DFT results

Compound & Space group & System & Theory & Remark & Result \\
\hline
Zn$_{4}$Pd$_{2}$Pt$_{3}$ & No. 164 & (11-20) facet, 8.5 Å film & OFR2 & - & density of states within about 0.2 eV of the Fermi energy 0.340 states/eV per atom \\
USeO$_{5}$ & No. 11 & sheet, 1 layer & rVV10 & - & hole eff. mass (directional harmonic avg.) 2.911 m0 \\
Hf$_{3}$Ge$_{3}$N$_{8}$ & No. 5 & aluminum replacing germanium ($\mathrm{Al_{Ge}}$) (site 1 of 2), 1 in 6 & AM05 & doubtful: it includes the strain energy of another functional's geometry & energy of substitution -1.0 eV \\
Ru$_{4}$CrV$_{3}$ & No. 229 & - & SevenNet-l3i5 (machine-learned potential) & - & heat of formation -0.2 eV atom⁻¹ \\
Pt2PdSi4 & R-3m & - & r2SCAN+SOC & - & density of states within about 0.4 eV of the Fermi energy 0.291 states/eV per atom \\
Sr$_{4}$Ba$_{3}$ & No. 139 & - & DFT (PBEsol) & - & heat of formation 0.0 eV atom⁻¹ \\
MnFe$_{5}$GeGa & No. 38 & - & DFT (PBEsol) & - & heat of formation -0.1 eV atom⁻¹ \\
IrLaGeN & No. 129 & (100) facet, 6.0 Å film & r2SCAN meta-GGA & - & surface energy σ 1.5 J m⁻² \\
La$_{4}$CaTe$_{5}$ & No. 139 & neutral missing lanthanum atom ($\mathrm{v_{La}}$) (site 1 of 2), 50-atom cell, from the pure elements & r2SCAN meta-GGA & doubtful & defect formation enthalpy ΔH$_{f}$ 1.5 eV \\
Hg$_{2}$ZnCo$_{3}$Zr$_{3}$ & No. 38 & - & DFT-LDA & - & density of states within about 0.4 eV of the Fermi energy 0.852 states/eV per atom; degree of spin polarisation around E$_{F}$ -0.99 %; highest spin magnetic moment among all atomic sites 0.115 μ_B \\
AuCuCs$_{2}$Cl$_{6}$ & No. 139 & - & r2SCAN+SOC & - & atomic volume 28 Å³/atom \\
TaGe2 & P6222 & (0001) surface, 6.7 Å film & DFT (PBEsol) & - & E$_{vac}$ − E$_{F}$ 4.4 eV \\
RhMo$_{2}$V$_{3}$ & No. 123 & (101) facet, 11.5 Å film & BEEF-vdW & - & E$_{vac}$ − E$_{F}$ 3.8 eV \\
Co$_{2}$RuLa & No. 160 & calcium replacing lanthanum ($\mathrm{Ca_{La}}$), 1 in 8 & r2SCAN meta-GGA & - & density of states within about 0.4 eV of the Fermi energy 0.775 states/eV per atom; degree of spin polarisation around E$_{F}$ -27.01 %; net magnetic moment of the simulation cell (spin only) 23.84 μ_B; highest spin magnetic moment among all atomic sites 1.549 μ_B \\
InScYN$_{3}$ & No. 5 & cadmium replacing indium ($\mathrm{Cd_{In}}$) (site 1 of 2), 1 in 6 & OFR2 & doubtful: it includes the strain energy of another functional's geometry & energy of substitution 1.5 eV \\
SnAu$_{3}$La$_{3}$Mg$_{2}$ & No. 38 & - & r2SCAN+SOC & - & calculated band gap E$_{g}$ 0.0 eV \\